Ti(OiPr)4 adsorbed on fluorinated monoclinic HfO2(-111), with 18.3 F per nm², coverage 0.57 per nm², intact
functional: r²SCAN+rVV10
remark: the surface is metastable, as it has a lower form; a bond of the surface opens
shortest bond from adsorbate O to surface Hf: 2.16 Å
largest change in Ti-O bond length on adsorption: 0.142 Å
largest change in C-O bond length on adsorption: 0.085 Å
largest change in C-H bond length on adsorption: -0.020 Å

gas-phase reaction SiBr2(CH3)2 → SiBr2CH3 + CH3
functional: a collision-limit estimate on PBE0-D3(BJ) with Lindemann falloff
remark: not checked against measurements
log10 of an upper bound on the rate constant in s⁻¹ (300 °C, in 100 Pa of N2): -14.6

monoclinic (P21/c) ZrO2 with Y on 3.12% of the cation sites, Ga on 3.12% of the cation sites and compensating vacancies on 1.56% of the O sites, stress-free, one quasi-random Zr30YGaO63 cell
functional: r²SCAN+rVV10
remark: not checked against measurements
mean optical permittivity: 4.80

clean Mo(110), reaction C5H14NSi* + H2 → SiMe3(NMe2) + H* at a full inhibitor layer of (dimethylamino)trimethylsilane (bound by SiMe3(NMe2) → SiC5H14N* + ½ H2; 2.0 per nm²), surface cell area 1.54 nm², p = 10 Pa
functional: transition-state theory on rev-vdW-DF2//r²SCAN+rVV10
remark: r2SCAN+rVV10 missed its lab check on layers' densities and losses
Arrhenius activation energy of the reaction from the adsorbed state (250 °C): 0.20 eV
log10 of the rate constant of the reaction from the adsorbed state in s⁻¹ (250 °C): 10.4
log10 of the reverse rate constant in s⁻¹ (250 °C): 7.7
Arrhenius activation energy of desorption of the gaseous product (250 °C): 0.86 eV
log10 of the rate constant of desorption of the gaseous product in s⁻¹ (250 °C): 10.2
log10 of the reaction probability per collision (250 °C): -3.6

the aqueous oxidation of the Si-Si bond of Si(SiH3)(NH2)(OH)-SiH3 (a cluster model of silicon with nitrogen) by peracetic acid, 3 further explicit waters, etchant at 1 mol/L, multistep oxidation
functional: ωB97M-V/C-PCM//B3LYP-D4
remark: this method missed its lab check; the change with temperature is unreliable
log10 of the Eyring rate per bond in s⁻¹ (80 °C, 1 mol/L of etchant): 3.7

2H-MoS2 (space group P63/mmc), Ru on Mo's site
functional: G0W0@r²SCAN + r²SCAN+rVV10 relaxation energies
remark: less sure for a partly filled d or f shell; not converged with the cell's size; not checked against measurements
transition level above valence band (+1/0): 0.48 eV

a-Si3N4 with 4.3 NH2 sites/nm² and 4.3 NH sites/nm², band of the symmetric N-H stretch of NH2 bonded to Si (3 modes per cell), A_cell = 1.2 nm²
functional: r²SCAN+rVV10
remark: one small patch, and a learned potential made the glass
mean length of the stretching bonds: 1.013 Å
Cartesian force constant between the bond's two atoms (along the bond): 41.3 eV/Å²

clean Co(0001), reaction Ru(tmm)(CO)3 → C7H5O3Ru* + H* (by C-H scission; Ru(tmm)(CO)3 = tricarbonyl(trimethylenemethane)ruthenium) at a full inhibitor layer of acetylacetone (enol) (bound by Hacac → C5H7O2* + ½ H2; 2.7 per nm²), surface cell area 1.47 nm², p = 10 Pa
functional: transition-state theory on r²SCAN+rVV10
remark: not checked against measurements; an unconfirmed saddle; the inhibitors move aside, over an unknown barrier; the top may be a constrained point on the way into the layer; with estimated vibrations
Arrhenius activation energy of the reaction from the adsorbed state (250 °C): 1.85 eV
log10 of the prefactor of the reaction from the adsorbed state in s⁻¹ (250 °C): 12.2
log10 of the rate constant of the reaction from the adsorbed state in s⁻¹ (250 °C): -5.6
log10 of the reverse rate constant in s⁻¹ (250 °C): 10.1
log10 of the reaction probability per collision (250 °C): -19.0

wurtzite Al0.67Sc0.33N(0001) film sandwiched between two Pt(111) electrodes under short-circuit boundary conditions, 8 cation planes thick, ordered alloy with zigzag chains of the rarer cation, fcc Pt strained to fit the film, abrupt single-domain model, with 1/3 H added for each outermost cation at its top interface, at the top electrode
functional: PBEsol on r²SCAN+rVV10 geometries
remark: the same calculation in r2SCAN+rVV10 missed its lab check; includes any change in the interface's bonding
change in the electron barrier on polarization switching (pointing away from the electrode minus toward it): -0.11 eV

clean TiN(100), surface Ti atom (bonded to 5 N and H, and to C of the adsorbate; 0.1 Å below the adsorbate-free surface's top heavy atom) beside intact adsorbed GaEt3, 0.86 nm⁻² coverage
functional: RPBE ΔSCF on r²SCAN+rVV10 geometries
remark: its lab check passed, but had no case like this; its calibration, in a metal, may not carry over
core-level Ti 2p3/2 binding energy (from the Fermi level, calibrated to one measured line): 454.81 eV

indium zinc oxide (amorphous, 1 In per 3 Zn), O atom (bonded to 2 In and 2 Zn; 3.90 Å from the defect) (the lower in coupling of 2 such) at an O vacancy holding one H (charge -1; as H on metal; the missing O was bonded to 1 In and 3 Zn; nearest metals In at 1.4 Å, Zn at 1.8 Å, Zn at 2.1 Å, Zn at 2.7 Å and Zn at 3.3 Å)
functional: HSE06 on r²SCAN geometries
remark: such values missed their lab check; a learned potential made the glass; it may ionize in a larger cell; metals trap two of the electrons, and in HSE06 such forms are almost never as stable as charge +1; the sign means little, as η is near 1
quadrupole coupling C_Q of ¹⁷O: -2.86 MHz

gas-phase reaction In(SiCl3)Cl2 → InCl2 + SiCl3
functional: a collision-limit estimate on ωB97M(2)//PBE0-D3(BJ)
remark: not checked against measurements
log10 of an upper bound on the high-pressure rate constant in s⁻¹ (200 °C): -8.8
log10 of an upper bound on the high-pressure rate constant in s⁻¹ (300 °C): -4.0
log10 of an upper bound on the high-pressure rate constant in s⁻¹ (400 °C): -0.6

tetragonal HfSiO4 (space group I41/amd), vacant oxygen site, total magnetization (μB): 0 for q = -2, 1 for q = -3
functional: HISS
remark: the spin is unsure
mass-weighted displacement ΔQ between the charge states (-2/-3): 1.86 amu^½ Å
largest displacement of an atom between the charge states (-2/-3): 0.12 Å

Pt(111)/a-SiO2/Pt(111) stack, interface no. 2
functional: r²SCAN
remark: one small model of the interface
areal density of Pt-O bonds from electrode to oxide: 3.0 per nm²
mean length of Pt-O bonds from electrode to oxide: 2.13 Å
areal density of Pt-Si bonds from electrode to oxide: 2.0 per nm²
mean length of Pt-Si bonds from electrode to oxide: 2.32 Å

zincblende GaN containing substitutional Zn (4.17 at.%, cation basis) and O (4.17 at.%, anion basis), σ = 0, single SQS configuration, Ga46Zn2N46O2
functional: r²SCAN+rVV10
remark: not checked against measurements
lattice constant a: 4.493 Å

Ge(110):H (1 H per top Ge), etch step (*Ge)(*GeH)GeF2 + HF(g) + H2O(g) → (*Ge)GeF3 + *GeH2 + H2O(g) (HF breaking the Ge-Ge chain bond, with H2O as the proton's relay; once the site has reacted with 1 HF), 1.36 nm² slab model
functional: rev-vdW-DF2//r²SCAN+rVV10
remark: not checked against measurements
co-adsorption energy of both molecules before reaction (negative if bound): -0.89 eV
reaction energy (from the separated reactants to the separated products): 0.15 eV
reaction energy (from the separated reactants to the adsorbed products, before desorption): -0.10 eV
desorption energy of the gaseous product: 0.25 eV

B2 RuAl (space group Pm-3m), substitutional nickel on the ruthenium site
functional: PBEsol
remark: not checked against measurements
change in formation energy at a hydrostatic volume change of -1.5%: -56 meV
change in formation energy at a hydrostatic volume change of +1.5%: 51 meV
change in formation energy at -2% biaxial strain in the (001) plane: -90 meV
change in formation energy at +2% biaxial strain in the (001) plane: 62 meV
change in formation energy at -1% strain under uniaxial stress along [100]: -14 meV
change in formation energy at +1% strain under uniaxial stress along [100]: 11 meV

clean Ir(111), F atom (bonded to Ti; one of 2 alike) of intact adsorbed TiF4, 0.98 nm⁻² coverage
functional: r²SCAN ΔSCF on r²SCAN+rVV10 geometries
remark: its lab check passed, but had no case like this
core-level F 1s binding energy (from the Fermi level, calibrated to one measured line): 683.27 eV

amorphous InGaZnO_x (In/Ga/Zn molar ratio 3/1/1), Zn atom (neighbours O at 1.92, 1.96, 2.08, 2.08 and 2.19 Å; nearest metal Zn at 2.61 Å; 3.9 Å from the defect) at interstitial H (charge 0; as H on metal; nearest metals In at 1.9 Å, Ga at 2.0 Å, Zn at 2.4 Å, In at 3.5 Å and Zn at 3.6 Å)
functional: LAK on r²SCAN geometries
remark: a learned potential made the glass; the structure isn't a minimum in HSE06; the isotropic part lacks core polarization; this form is never the stable one in HSE06
isotropic ⁶⁷Zn hyperfine coupling: -21.5 MHz
principal ⁶⁷Zn hyperfine value (smallest in size): -15.8 MHz
principal ⁶⁷Zn hyperfine value (middle in size): -21.4 MHz
principal ⁶⁷Zn hyperfine value (largest in size): -27.3 MHz

AlH3 adsorbed on Ni(111)
functional: r²SCAN+rVV10//rev-vdW-DF2
remark: the same calculation in rev-vdW-DF2 missed its lab check
adsorption energy (negative if bound): -2.78 eV
formation energy (against Al(s) and H2(g)): -1.24 eV

gaseous Mo(iPrCp)2, name: bis(isopropylcyclopentadienyl)molybdenum
functional: PBE0-D3(BJ)//ωB97X-D3(BJ)
remark: the singlet is spin-contaminated, so the true gap is probably about twice this
electronic energy of the singlet relative to the triplet: 0.25 eV

oxygen vacancy in low-density amorphous InGaZnO4 (4.75 g/cm³), sample-averaged
functional: r²SCAN + transition-state theory
remark: a learned potential made the glass; not checked against measurements
activation energy of the defect's diffusivity (charge +2, 100 to 400 °C): 1.52 eV

clean Ru(0001), reaction [CH3O3S]* + HfCl4 → Cl* + [CH3O3S]HfCl3* at a full inhibitor layer of methanesulfonic acid (bound by MeSO3H → CH3SO3* + ½ H2; 5.7 per nm²), less one molecule per cell,, surface cell area 1.57 nm², p = 10 Pa
functional: transition-state theory on r²SCAN+rVV10
remark: not checked against measurements; from a constrained structure, not a true saddle; the top may be a constrained point on the way into the layer; with estimated vibrations
Arrhenius activation energy of the reaction from the adsorbed state (250 °C): 0.97 eV
log10 of the prefactor of the reaction from the adsorbed state in s⁻¹ (250 °C): 12.6
log10 of the rate constant of the reaction from the adsorbed state in s⁻¹ (250 °C): 3.3
log10 of the reverse rate constant in s⁻¹ (250 °C): -1.9
log10 of the forward rate per site in s⁻¹, ignoring the reverse reaction (250 °C): 2.8

elementary step MoCl5* + SiH3* → MoCl4* + SiH3Cl* on Si-terminated Mo3Si(110)
functional: optB88-vdW//rev-vdW-DF2
remark: the same calculation in rev-vdW-DF2 missed its lab check; close to its periodic image, so may depend on the cell's size
activation barrier from the separately adsorbed reactants: 0.82 eV